Computed values

formula & symmetry & system & method & remark & result \\
\hline
delafossite AlAgO2 & R-3m & Ru on the Al site, 1 in every 7 substituted & TASK & - & total spin magnetic moment of the cell 1 μB; maximum atom-resolved spin moment 0.886 μB \\
MnSc2S4 & C2/m & Cu on the Mn site, 1 in every 4 substituted & DFT-PBEsol & doubtful: the moment doesn't fit the electron count, so bands are partly filled on this k-mesh & total spin magnetic moment of the cell 4.268 μB; maximum atom-resolved spin moment 3.869 μB \\
Sn2HfS6 & P-3m1 & As on the S site (site 1 of 3), 1 in every 24 substituted & BEEF-vdW & doubtful: the moment doesn't fit the electron count, so bands are partly filled on this k-mesh & total spin magnetic moment of the cell 0.778 μB; maximum atom-resolved spin moment 0.204 μB \\
ZrBaO3 & Imma & Ta on the Zr site, 1 in every 8 substituted & DFT-PBEsol & doubtful & total spin magnetic moment of the cell 0.117 μB; maximum atom-resolved spin moment 0.015 μB \\
TiSiO4 & F-43m & neutral Li interstitial, 24-atom host supercell & BEEF-vdW & - & total spin magnetic moment of the cell 0.990 μB; maximum atom-resolved spin moment 0.232 μB \\
Ag2CaO4 & I4_1/a & Pd on the Ag site, 1 in every 8 substituted & DFT-PBEsol & - & total spin magnetic moment of the cell 1 μB; maximum atom-resolved spin moment 0.395 μB \\
Ca3SiO & Imma & Ir on the Ca site (10-fold site), 1 in every 18 substituted & DFT-HSE06 & doubtful: the k-mesh, or the interpolation on it, may be too coarse & total spin magnetic moment of the cell 0.250 μB; maximum atom-resolved spin moment 0.111 μB \\
Ga2HgS2Se2 & C2 & As on the Se site, with 10% arsenic & DFT (LDA) & - & total spin magnetic moment of the cell 1 μB; maximum atom-resolved spin moment 0.581 μB \\
GdNi2O4 & I41/a & neutral Ni-on-Gd antisite, 28-atom cell & HISS & - & total spin magnetic moment of the cell 28 μB; maximum atom-resolved spin moment 6.949 μB \\
IrBaNaH6 & F-43m & Ti on the Ir site, 1 in every 4 substituted & PBEsol+SOC & - & total spin magnetic moment of the cell 1 μB; maximum atom-resolved spin moment 0.737 μB; largest orbital moment magnitude on any atom 0.028 μB \\
BiAg2O3 & Pnn2 & Zn on the Ag site (3-fold site), 1 in every 8 substituted & DFT-PBEsol & doubtful: the moment doesn't fit the electron count, so bands are partly filled on this k-mesh & total spin magnetic moment of the cell 0.614 μB; maximum atom-resolved spin moment 0.092 μB \\
LiNbO3-type TiMgO3 & - & Mn on the Ti site, with 12.5% manganese & r2SCAN+rVV10 & - & total spin magnetic moment of the cell 3 μB; maximum atom-resolved spin moment 2.591 μB \\